Computed values

CuAu-I-type PdMn / r2SCAN+SOC / density of states within about 0.4 eV of the Fermi level: 0.326 states/eV per atom / largest spin moment on one atom: 4.135 μB / largest orbital moment on one atom, in size: 0.005 μB; vs lab value: PdMn (CuAuI type, P4/mmm): ordered moment = 4.4 μB (for Mn, 298 K, neutron diffraction)